formula  functional  remark  result
P63/mmc Hf(0001)/C2/c Nb2O5(100) contact  r2SCAN+rVV10 with HSE06 band edges  this method failed a lab check: a barrier's change between two metals on one substrate  Schottky barrier height for electrons 0.54 eV; Schottky barrier height for holes 3.57 eV
I4/mmm WSi2(001)/P212121 KAs(001) contact  r2SCAN+rVV10 with HSE06 band edges  this method failed a lab check: a barrier's change between two metals on one substrate  Schottky barrier height for electrons 1.17 eV; Schottky barrier height for holes 0.18 eV
Si0.9Al0.1N1.3/Ga2AsSb heterojunction  r2SCAN meta-GGA  a learned potential made the glass; this method failed its lab check  insulator density 2.785 g/cc; electronic contribution to the insulator's dielectric constant 3.900
KNbO3/BiInO3 heterojunction on BiInO3(001)  a dielectric-dependent hybrid + SOC  this method failed a lab check: barrier for electrons  ΔEc (BiInO3 relative to KNbO3) 0.952 eV